Computed values

trigonal CdZnS₂ in P3m1, no. 156, S-site N (N_S) (next to 3 Cd and 1 Zn), 25% N by PBE0 (remark: doubtful) → calculated largest eigenvalue gap in the neighborhood of the Fermi level 1.021 eV, total magnetic moment per cell 0.360 μB, largest local spin magnetic moment μ_spin 0.276 μB
trigonal ScAlN₂ in P3m1, no. 156, neutral interstitial Sc (Scᵢ), 36-atom cell by PBEsol0 → calculated largest eigenvalue gap in the neighborhood of the Fermi level 2.125 eV, calculated E_LUMO − E_HOMO 1.244 eV, total magnetic moment per cell 1 μB, largest local spin magnetic moment μ_spin 0.221 μB